compound	space group	functional	remark	result	measured
monoclinic Ba₂CuO₂(BO₃)	C2/m, monoclinic	r²SCAN	-	V/N 15.9 Å^3/atom	-
orthorhombic iron telluride (FeTe)	Cmme, orthorhombic	r²SCAN+rVV10	-	density ρ 6.06 g/cm^3; cohesive energy 3.82 eV atom⁻¹	FeTe (P4/nmm): density = 6.8 g/cm³, cohesive energy = 650 kJ/mol (heats of formation)
(001)-oriented tetragonal TiW₄SiB₂ surface	I4/mcm, tetragonal	r²SCAN	-	specific surface energy 3.38 J/m2	-
(100)-oriented orthorhombic LiBO₂ surface	Pna2₁, orthorhombic	r²SCAN	-	specific surface energy 0.88 J/m2	-
orthorhombic lutetium scandium aluminum oxide (LuScAl₂O₆)	Pmc2₁, orthorhombic	r²SCAN	-	modulus of rigidity (G) 128 GPa; tensile modulus 323 GPa	-
hexagonal manganese gallium nitride (Mn₂GaN)	P6₃/mmc, hexagonal	GGA-PBEsol	-	incompressibility 194 GPa	-
(101̄1)-oriented trigonal Rh₂CCl₂ surface	P3̄m1, trigonal	r²SCAN	perhaps lowered by a distortion	specific surface energy 0.33 J/m2	-
rhombohedral rubidium niobium oxide (RbNbO₃)	R3m, rhombohedral	r²SCAN	-	density ρ 5.48 g/cm^3; energy above the convex hull of competing phases 28 meV per atom; cohesive energy 5.84 eV atom⁻¹	-
Ni2Pd6Te	Immm	r²SCAN	-	density ρ 10.93 g/cm^3; cohesive energy 4.07 eV atom⁻¹; total density of states (TDOS) at EF 0.593 per eV per atom	-
triclinic HfCO₄	P1, triclinic	r²SCAN+rVV10	-	V/N 12.5 Å^3/atom	-
tetragonal zirconium germanide (Zr₃Ge)	P4₂/n, tetragonal	r²SCAN	-	net magnetization 0.00 μ_B/atom	-
(112)-oriented orthorhombic CdGa₆GeAs₈ surface	Imm2, orthorhombic	r²SCAN	-	specific surface energy 0.64 J/m2	-
orthorhombic yttrium boride (Y₆B)	Pmma, orthorhombic	r²SCAN	the magnetic order is undecided	net magnetization 0.54 μ_B/atom	-
(011̄)-oriented triclinic LiLa₃HfTiO₉ surface	P1, triclinic	r²SCAN	-	specific surface energy 1.24 J/m2	-
triclinic BiSbCl₈	P1̄, triclinic	rev-vdW-DF2	-	V/N 31.6 Å^3/atom	-
monoclinic barium yttrium molybdenum oxide (BaY₂Mo₄O₁₆)	C2/c, monoclinic	HSE	-	calculated band gap Eg 4.68 eV	-